- non-crystalline HfO₂ with 6.7 surface OH groups per square nanometer, reaction O-H* + SiH4 → O-SiH3* + H2, 10 Pa gas pressure, 1.19 nm² cell: transition-state theory on ωB97M-V//r2SCAN+rVV10 (remark: not checked against measurements; one patch of a glass that a learned potential made) kB T² d ln k_des/dT for the gaseous product at 250 °C 0.03 eV, lg(k_des/s⁻¹) for gaseous product desorption, T = 250 °C 12.4
- stack of α-In2Se3-type In2S3 (fourfold side up), α-In2Se3-type In2S3 (fourfold side down) and α-In2Se3-type In2S3 (fourfold side up) (bottom to top) in AcBbA BcCaB CbAaC stacking, site letters run upward through the stack, cations lowercase and anions uppercase: r2SCAN+rVV10 (remark: not checked against measurements) layer-projected weight of the conduction band minimum (CBM) on layer 2 from the bottom 49 %, layer-projected weight of the conduction band minimum (CBM) on layer 3 from the bottom 11 %
- Mg₅In₂ (#72), r2SCAN-relaxed structure, c < a < b: PBEsol + Boltzmann transport with a constant mean free path (remark: not checked against measurements) transverse orbital magnetoresistance Δρ/ρ at Bλ = 100 T nm (averaged over three axes) 5.4 %, transverse orbital magnetoresistance Δρ/ρ at Bλ = 1000 T nm (averaged over three axes) 87 %, longitudinal orbital MR (three-axis average, field × mean free path = 100 T nm) 2.9 %, longitudinal orbital MR (three-axis average, field × mean free path = 1000 T nm) 31 %
- elementary step NH₃* + Cl* → NH₂* + HCl* on Cu(111): RPBE//rev-vdW-DF2 (remark: the top lies below the separated reactants or products) Ea relative to separately adsorbed reactants 1.45 eV
- GaAs (space group F-43m) doped with C to 1.4×10²¹ cm⁻³ (6.25% substitution of Ga), non-SOC calculation, ordered array of neutral impurities, host at its undoped r2SCAN lattice constants: LAK on r2SCAN geometries (remark: not checked against measurements; its carriers are neither clearly free nor bound) total spin moment per impurity 0.30 μB, C magnetic moment 0.04 μB, spin moment on the atoms adjacent to C 0.06 μB
- CH₃C(CH₃)O/C49-TiSi₂(021) (Si-terminated, a < c < b): optB88-vdW//rev-vdW-DF2 (remark: the same calculation in rev-vdW-DF2 missed its lab check on binding energies; the surface itself rearranges) Gibbs adsorption energy within the harmonic approximation at 200 °C and 10 Pa -0.12 eV, Gibbs adsorption energy within the harmonic approximation at 300 °C and 10 Pa 0.17 eV, Gibbs adsorption energy within the harmonic approximation at 400 °C and 10 Pa 0.46 eV
- a-InGaZnO₄ at a low density of 5.53 g/cm³, In atom (bonded to 5 O; 3.96 Å from the defect) at an O vacancy holding two H (charge 0; as two H on metals; the missing O was bonded to 4 In; nearest metals In at 2.1 Å, In at 2.3 Å, In at 2.3 Å, In at 2.5 Å and Zn at 3.5 Å): LAK on r2SCAN geometries (remark: such values missed their lab check, which had only other elements; a learned potential made the glass; the structure isn't a minimum in HSE06) ¹¹⁵In NMR quadrupolar coupling parameter C_Q -156 MHz
- gaseous GeI, name: iodogermylidyne radical: B2GP-PLYP-D3(BJ)//ωB97X-D3(BJ) (remark: not checked against measurements; probably a little low, as the bonds to iodine come out too short) vertical first electron affinity 1.24 eV, anion vertical detachment energy 1.52 eV
- amorphous 5:1:3 indium-gallium-zinc oxide, O atom (bonded to 3 In and 1 Zn; 3.59 Å from the defect) at an O vacancy (charge +2; the missing O was bonded to 3 In and 1 Zn; nearest metals In at 2.3 Å, In at 2.3 Å, Zn at 2.6 Å, In at 2.6 Å and In at 3.7 Å): r²SCAN (remark: such values missed their lab check; a learned potential made the glass) ¹⁷O quadrupolar coupling constant C_Q -2.65 MHz, EFG asymmetry parameter η 0.85
- clean (101̄0)-oriented AlN surface, F atom (in CF; bonded to C) of reacted CF2 (split into CF (on Al and N) and F (on Al)), surface coverage 1.08 nm⁻²: PBEsol ΔSCF on r2SCAN+rVV10 geometries (remark: its lab check passed, but had no case like this; other products may be lower) F 1s core ionization energy (relative to the vacuum level of the surface with no adsorbate, calibrated using one experimental peak) 691.02 eV
- one silicon atom replacing titanium at a lattice site 1.3 Å below the terminating aluminum layer of the gamma-phase TiAl (110) surface, indexed on the four-atom unit cell: BEEF-vdW on rescaled rev-vdW-DF2 geometries (remark: the same calculation in rev-vdW-DF2 missed its lab check on pure metals) reaction energy ΔE for host + Si(s) → Si-substituted host + Ti(s) -0.13 eV, seg. energy (ref. like site at depth 4.2 Å, negative favors this site) -0.20 eV
- reaction RhCp(CO)2* + O* → Rh(cyclo[CCHCHCHCH])(CO)2* + OH* on Rh(111) precovered with 10.2 O per nm², simulation cell of 1.57 nm² in the surface plane: harmonic transition-state theory on RPBE//rev-vdW-DF2 (remark: may be too fast, as any rise to the separated fragments isn't counted) 200 °C forward rate constant per site at unit coverages, log10(k/s⁻¹) -8.9, 300 °C forward rate constant per site at unit coverages, log10(k/s⁻¹) -5.1, 400 °C forward rate constant per site at unit coverages, log10(k/s⁻¹) -2.4
- InP (indium phosphide) (#216), (111)[112̄] shear with a fixed superimposed hydrostatic pressure of 4 GPa, other stresses relaxed to their hydrostatic values, stress and strain in excess of the hydrostatic preload: r²SCAN volume strain εV under 42% applied shear strain -6.5 %
- Se atom adsorbed on the surface of a freestanding 1T-SnSe₂ monolayer: r2SCAN+rVV10 (remark: such values missed their lab check) (+2/0) defect level above the top of the valence band 0.10 eV, (+2/0) defect level below the bottom of the conduction band 1.00 eV, absolute (+2/0) transition level (vacuum level = 0) -6.23 eV
- gas-phase abstraction Ir(acac)(CO)2 + CH3 → Ir(CH3C(O)CHC(CH2)O)(CO)2 + CH4, acac: acetylacetonate: ωB97M-V//ωB97X-D3(BJ) (remark: this method missed its lab check on transition metals' reaction enthalpies) ΔH of reaction at 298 K -43.8 kJ mol⁻¹, Gibbs free energy of the products relative to the reactants at 100 °C and 1 bar -41.3 kJ mol⁻¹, Gibbs free energy of the products relative to the reactants at 200 °C and 1 bar -40.8 kJ mol⁻¹, Gibbs free energy of the products relative to the reactants at 300 °C and 1 bar -40.3 kJ mol⁻¹, Gibbs free energy of the products relative to the reactants at 400 °C and 1 bar -39.7 kJ mol⁻¹
- rock-salt titanium carbide, In_{Ti} defect: r²SCAN (remark: not checked against measurements) relaxation volume 7.4 Å3, slope of the defect formation energy versus biaxial strain in the (001) plane (tensile positive) -183 meV/%, formation energy change per unit tensile strain under [100] uniaxial stress -73 meV/%
- SiOCH model surface of methylated a-SiO₂ (2.8 Si-CH₃/nm², 1.4 OH/nm²), tetrakis(dimethylamido)hafnium adsorbed, 10 Pa gas pressure, 1.45 nm² cell: transition-state theory on ωB97M-V//r2SCAN+rVV10 (remark: not checked against measurements; one patch of a glass that a learned potential made; the slab may have a lower form) base-10 logarithm of the equilibrium fractional coverage of the intact adsorbate at 250 °C, without reactions -6.5
- gaseous IrMeCl3⁻, singlet, anion of: trichloro(methyl)iridium: r2SCAN-D4//ωB97X-D3(BJ) (remark: a ground state's spin is unsure) E(triplet) − E(singlet) -0.10 eV
- the reaction CH3C(CH)C(CH2)CH3* → CH3C(C)C(CH2)CH3* + H* on Ru(0001): harmonic transition-state theory on rev-vdW-DF2 (remark: this method missed its lab check on barriers) log10 of the forward rate constant in s⁻¹ at 200 °C 11.4, log10 of the forward rate constant in s⁻¹ at 300 °C 11.7, log10 of the forward rate constant in s⁻¹ at 400 °C 12.0, 300 °C reverse rate constant per site at unit coverages, log10(k/s⁻¹) 8.1
- amorphous 1:1:2 indium-gallium-zinc oxide, O atom (bonded to 1 In, 1 Ga and 1 Zn at 1.83 to 2.12 Å), defect-free, melt-quenched sample 3: r²SCAN (remark: such values missed their lab check; a learned potential made the glass) ¹⁷O quadrupolar coupling constant C_Q 5.62 MHz, EFG asymmetry parameter η 0.20
- aqueous cleavage of the Si-H bond of Si(OH)-H on an edge of a ten-atom cage cut from silicon and capped with H, as on a (100) face (a cluster model of silicon) by HF, associative attack at 1 molar etchant, with 3 more water molecules included explicitly: LC-ωPBE-D3(BJ)/SMD//B3LYP-D4 (remark: this method missed its lab check; the change with temperature is unreliable) log10 of the per-bond transition state theory rate in s⁻¹ at 80 °C in 1 M etchant 1.3
- amorphous In-Ga-Zn oxide (In:Ga:Zn = 2:1:2), O atom (bonded to 4 In; 3.62 Å from the defect) at an O vacancy (charge +2; the missing O was bonded to 2 In and 2 Zn; nearest metals Zn at 1.8 Å, In at 2.3 Å, Zn at 2.9 Å, In at 2.9 Å and Zn at 3.2 Å): r²SCAN (remark: such values missed their lab check; a learned potential made the glass) ¹⁷O quadrupolar coupling constant C_Q -2.24 MHz, EFG asymmetry parameter η 0.75
- wurtzite ZnO (P63mc), F on O's site next to N on O's site, charge 0, Cs symmetry: r²SCAN average distance between the defect N and its 4 neighbouring Zn atoms in a supercell of 72 lattice sites sampled at a single k-point 1.907 Å, average distance between the defect F and its 3 neighbouring Zn atoms in a supercell of 72 lattice sites sampled at a single k-point 2.131 Å, total spin moment m_spin 0 μB
- the reaction CH3CH2CH3* → CH3CH2CH2* + H* on Co/Si-terminated CoSi(100): harmonic transition-state theory on rev-vdW-DF2 (remark: this method missed its lab check on barriers) log10 of the forward rate constant in s⁻¹ at 200 °C 5.1, log10 of the forward rate constant in s⁻¹ at 300 °C 6.2, log10 of the forward rate constant in s⁻¹ at 400 °C 7.0, 300 °C reverse rate constant per site at unit coverages, log10(k/s⁻¹) 7.9, log10 of the reaction probability per gas-surface collision at 300 °C -4.9
- sinoite (disilicon dinitride oxide), nearest-neighbor Va_{O}–Va_{Si} pair, charge 0, spin 1, about C1 symmetry, nucleus: N with 2 Si at 1.65 to 1.66 Å, 3.04 Å from the atom with the most spin: DD-PBE0 on HSE06 geometries (remark: the ground state is unsure) isotropic hyperfine parameter A_iso of ¹⁴N 25.5 MHz, ¹⁴N anisotropic hyperfine constant b (A∥ = a + 2b) 4.11 MHz, CQ(¹⁴N) -1.71 MHz, integrated spin magnetization in the atom's Voronoi volume 0.177 electrons
- amorphous In-Zn oxide (In:Zn = 1:3), O atom (bonded to 1 In and 3 Zn; to 1 In and 4 Zn without the defect; 3.83 Å from the defect) at interstitial H (charge -1; as H on metal; nearest metals In at 2.0 Å, In at 2.1 Å, Zn at 2.4 Å, Zn at 2.6 Å and Zn at 2.7 Å): r²SCAN (remark: such values missed their lab check; a learned potential made the glass; usually not the lowest form at this charge) ¹⁷O quadrupolar coupling constant C_Q 2.07 MHz, EFG asymmetry parameter η 0.66
- SiO₂ (nitrided) on SiC (4H polytype, polar planes), Si atom (bonded to 4 C at 1.85 to 1.91 Å; 3.6 Å from the defect's centre; 5.7 Å into the 4H-SiC from the interface at the Si face (0001) of 4H-SiC) at interstitial H (charge -1; 7.1 Å into the 4H-SiC from the interface at the C face (000-1) of 4H-SiC) in a stack: HSE06 (remark: one small model of the interface) q_IAO(Si) in the ground state 1.06 e
- Cu substituting for Si at the Σ5 (310)[001] symmetric tilt grain boundary in diamond-cubic Si, substituting for Si 0.4 Å from the boundary plane, charge 0, one solute atom per 0.94 nm²: r²SCAN (remark: not checked against measurements) dopant or impurity segregation energy, bulk Si substitutional site as zero (negative if trapped) -0.22 eV
- amorphous Ga-Zn-O with Ga:Zn = 2:1, Ga atom (neighbours O at 1.85, 1.88 and 1.89 Å; nearest metal Ga at 3.04 Å; 1.84 Å from the defect) with the most spin in its sphere at an O vacancy holding one H (charge 0; as H on metal; the missing O was bonded to 2 Ga and 1 Zn; nearest metals Ga at 1.8 Å, Ga at 2.1 Å, Zn at 2.4 Å, Ga at 3.6 Å and Ga at 3.6 Å): HSE06 on r2SCAN geometries (remark: not checked against measurements; a learned potential made the glass; it may ionize in a larger cell; this method's Ga and In couplings were 30 to 70% too small in two measured radicals; the isotropic part lacks core polarization; this form is never the stable one in HSE06) ⁶⁹Ga Fermi-contact hyperfine constant 3865 MHz, principal hyperfine parameter Aii(⁶⁹Ga), smallest by absolute value 3790 MHz, principal ⁶⁹Ga HFCC (middle in magnitude) 3791 MHz, ⁶⁹Ga hyperfine tensor eigenvalue of greatest magnitude 4014 MHz
- Zr–Sb pair (neutral atoms, isolated), lowest potential curve found, separated-atom asymptote set to zero: scalar-relativistic r2SCAN (remark: not checked against measurements) energy relative to the separated atoms at R = 0.35 Å 8122.0 eV, energy relative to the separated atoms at R = 0.4 Å 5575.9 eV, energy relative to the separated atoms at R = 0.45 Å 3976.2 eV, energy relative to the separated atoms at R = 0.5 Å 2942.2 eV, energy relative to the separated atoms at R = 0.6 Å 1704.1 eV, energy relative to the separated atoms at R = 0.7 Å 1007.6 eV
- substitutional Sn impurity at a lattice site 4.4 Å beneath the (111) surface of Ir: rev-vdW-DF2 Sn z-coordinate relative to the top atoms of the clean slab (positive towards vacuum) -4.38 Å, distance of Sn from the ideal lattice position 0.02 Å, closest tin–iridium contact distance 2.76 Å, net Bader charge of Sn 1.05 e, maximum atomic displacement d_max in the host 0.10 Å
- reaction CO* → C* + O* on Ni/Si-terminated NiSi(111) precovered with 13.0 Si per nm², simulation cell of 1.16 nm² in the surface plane: optB88-vdW//rev-vdW-DF2 (remark: the same calculation in rev-vdW-DF2 missed its lab check on clean surfaces' barriers; the surface itself rearranges) energy barrier for the surface reaction from the adsorbed initial state 0.51 eV, Ea,rev (from separately adsorbed products) 2.11 eV, energy of the activated complex relative to the reactant in the gas phase 0.22 eV